DFT results

Si₆C₅Ge (Pm, No. 6) by HSE -> D(E) averaged from about 0.4 eV below to about 0.4 eV above E_F 0.066 states/eV per atom
Pd6BBi2 (Fm-3m), (111) surface, 19.3 Å film by r²SCAN -> D(E) averaged from about 0.2 eV below to about 0.2 eV above E_F 0.501 states/eV per atom
RbZnP (P6₃/mmc, No. 194), (112̄0) face, 4.1-Å-thick slab by r²SCAN -> valence band maximum below the vacuum level 3.1 eV
TiCoAl (Cmcm, No. 63) by optB86b-vdW -> D(E) averaged from about 0.2 eV below to about 0.2 eV above E_F 0.721 states/eV per atom
Cs₂VF₆ (Fm3̄m, No. 225), antimony atom occupying a vanadium lattice site (Sb_V), substituted fraction x = 1/4 by r²SCAN -> total magnetization of the cell 4 μ_B
Sb₄AsTe₇ (P3̄m1, No. 164) by HSE06+D3(BJ) -> D(E) averaged from about 0.4 eV below to about 0.4 eV above E_F 0.324 states/eV per atom
Ba2Cd2SeS3O16 (P1) by r²SCAN -> electron band mass 0.70 m_e
InGaS₂ (P2₁/m, No. 11), (010) face, 9.2-Å-thick slab by GW (G0W0 from PBEsol) -> computed smallest valence-to-conduction band gap at the same k-point 2.945 eV
B11 TiAg by DFT-LDA -> D(E) averaged from about 0.4 eV below to about 0.4 eV above E_F 0.601 states/eV per atom
Ta₄IrCo (P4/mcc, No. 124), (101) face, 7.8-Å-thick slab by GGA-PBEsol -> work function Φ 4.5 eV
CrPS₃Te (C2/m, No. 12), 2D form, 2 layers thick by r2SCAN+rVV10 -> cleavage energy 0.3 J m⁻²
Lu₂GeSiO₇ (Cm, No. 8), gallium atom occupying a silicon lattice site (Ga_Si), substituted fraction x = 1/4 by EV93 -> computed largest spacing between adjacent energy levels near the Fermi level 4.387 eV, computed highest occupied to lowest unoccupied eigenvalue gap 0.320 eV